DFT results

Within r²SCAN+rVV10, MnSbS2Br (C2/m) is found to have a spin polarisation of the current along its most favourable direction of 0.0 %, a max. AM spin splitting of 0.00 eV and an average AM spin splitting of 0.000 eV.
botallackite (Cu2O3H3Cl) was studied in r²SCAN+rVV10, where its spin polarisation of the current along its most favourable direction equals 0.0 %, its max. AM spin splitting equals 0.00 eV, its average AM spin splitting equals 0.000 eV and its energy of the lowest non-altermagnetic order relative to the lowest altermagnetic order equals -5.9 meV per magnetic atom.
Within r²SCAN+U, Mo2Sm2O7 (I41/a) is found to have a spin polarisation of the current along its most favourable direction of 0.0 %, a max. AM spin splitting of 0.00 eV, an average AM spin splitting of 0.000 eV and an energy of the lowest non-altermagnetic order relative to the lowest altermagnetic order of -38.2 meV per magnetic atom.
Within r²SCAN, FeN (P42/mmc) is found to have a spin polarisation of the current along its most favourable direction of 36 %, a max. AM spin splitting of 1.73 eV, an average AM spin splitting of 0.608 eV and an energy of the lowest non-altermagnetic order relative to the lowest altermagnetic order of 0.9 meV per magnetic atom.
Mn2BaO3 (Immm) was studied in r²SCAN+U, where its spin polarisation of the current along its most favourable direction equals 0.0 %, its max. AM spin splitting equals 0.00 eV and its average AM spin splitting equals 0.000 eV.
Within r²SCAN, Cu2OCl2 (Fddd) is found to have a spin polarisation of the current along its most favourable direction of 0.0 %, a max. AM spin splitting of 0.00 eV, an average AM spin splitting of 0.000 eV and an energy of the lowest non-altermagnetic order relative to the lowest altermagnetic order of -4.9 meV per magnetic atom.
LiMg6CrO8 (P4/mmm) was studied in r²SCAN+U, where its spin polarisation of the current along its most favourable direction equals 0.0 %, its max. AM spin splitting equals 0.00 eV and its average AM spin splitting equals 0.000 eV.
Within r²SCAN, CrLiSe2 (Pnnm) is found to have a spin polarisation of the current along its most favourable direction of 0.0 %, a max. AM spin splitting of 0.00 eV, an average AM spin splitting of 0.000 eV and an energy of the lowest non-altermagnetic order relative to the lowest altermagnetic order of -6.6 meV per magnetic atom.
Within r²SCAN, ScCo2 (Fd-3m) is found to have a spin polarisation of the current along its most favourable direction of 0.0 %, a max. AM spin splitting of 0.00 eV, an average AM spin splitting of 0.000 eV and an energy of the lowest non-altermagnetic order relative to the lowest altermagnetic order of -180.9 meV per magnetic atom.
BeCu2O3 (Cmc21) was studied in r²SCAN, where its spin polarisation of the current along its most favourable direction equals 0.0 %, its max. AM spin splitting equals 0.00 eV, its average AM spin splitting equals 0.000 eV and its energy of the lowest non-altermagnetic order relative to the lowest altermagnetic order equals -74.4 meV per magnetic atom.
FeCsF3 (P4/mmm) was studied in r²SCAN, where its spin polarisation of the current along its most favourable direction equals 0.0 %, its max. AM spin splitting equals 0.00 eV and its average AM spin splitting equals 0.000 eV.
V2RuFe3O12 (Cc) was studied in r²SCAN+U, where its spin polarisation of the current along its most favourable direction equals 0.0 %, its max. AM spin splitting equals 0.00 eV, its average AM spin splitting equals 0.000 eV and its energy of the lowest non-altermagnetic order relative to the lowest altermagnetic order equals -42.5 meV per magnetic atom.
Within r²SCAN, stannite-type FeCu2GeSe4 is found to have a spin polarisation of the current along its most favourable direction of 0.0 %, a max. AM spin splitting of 0.00 eV and an average AM spin splitting of 0.000 eV.
Within r²SCAN+rVV10, WVCsCl7 (P42/mmc) is found to have a spin polarisation of the current along its most favourable direction of 0.0 %, a max. AM spin splitting of 0.00 eV, an average AM spin splitting of 0.000 eV and an energy of the lowest non-altermagnetic order relative to the lowest altermagnetic order of -6.8 meV per magnetic atom.
clinopyroxene FeMgSi2O6 (C2/c) was studied in r²SCAN+U, where its spin polarisation of the current along its most favourable direction equals 0.0 %, its max. AM spin splitting equals 0.00 eV and its average AM spin splitting equals 0.000 eV.
double perovskite OsYBa2O6 was studied in r²SCAN, where its spin polarisation of the current along its most favourable direction equals 0.0 %, its max. AM spin splitting equals 0.00 eV and its average AM spin splitting equals 0.000 eV.